{"compound": "AlEt3 adsorbed on bare β-Ga2O3(010)", "system": "molecular adsorption, coverage 0.73 nm⁻²", "method": "RPBE-D3//r2SCAN+rVV10", "remark": "not checked against measurements; partly dissociated, with a bond stretched by over 18%; counts from the monomer, though the vapour can be largely dimers; the surface is metastable, as it has a lower form; at best metastable, as a reacted form is lower in r2SCAN+rVV10", "adsorption energy, defined as E(adsorbate/surface) − E(surface) − E(free adsorbate) [eV]": -2.47}
{"compound": "isolated Nb⁰–Re⁰ atom pair", "system": "lowest electronic state found, relative to the separated-atom limit", "method": "scalar-relativistic ωB97M-V", "remark": "not checked against measurements; lacks spin-orbit coupling, which matters here", "interaction energy at a separation of 1.8 Å [eV]": -1.763, "interaction energy at a separation of 2 Å [eV]": -2.840}
{"compound": "HfF4(100)", "system": "reaction Hf* + 4 F* + Si(CH3)3(OCH3)(g) → Hf vacancy + HfF3(OCH3)(g) + SiF(CH3)3(g) at a top Hf atom (originally bonded to 6 F), 1.52 nm² cell", "method": "rev-vdW-DF2//r2SCAN+rVV10", "remark": "r2SCAN+rVV10 missed its lab check on which materials etch", "energy of the overall reaction per atom removed [eV]": 2.52}
{"compound": "amorphous In-Ga-Zn oxide (In:Ga:Zn = 2:1:1)", "system": "In atom (bonded to 5 O and 1 H; to 6 O without the defect; 2.05 Å from the defect) at an O vacancy holding one H (charge -1; as H on metal; the missing O was bonded to 4 In; nearest metals In at 1.9 Å, In at 2.4 Å, In at 2.7 Å, In at 2.9 Å and In at 3.5 Å)", "method": "HSE06 on r2SCAN geometries", "remark": "such values missed their lab check, which had only other elements; a learned potential made the glass; it may ionize in a larger cell; metals trap two of the electrons, and in HSE06 such forms are almost never as stable as charge +1", "quadrupole coupling constant C_Q of ¹¹⁵In [MHz]": -277}